With r2SCAN+rVV10, we obtain for a Fm-3m LaBi(100)/Pnma BaCl2(100) stack a minimum atom–atom distance between film and substrate of 2.82 Å and an interface dipole of -0.0252 eV.

Calculations on P4/nmm Ta2Se(001) on I4/mmm La2O2Te(101) with r2SCAN+rVV10 yield a minimum atom–atom distance between film and substrate of 3.16 Å and an interface dipole of 0.932 eV.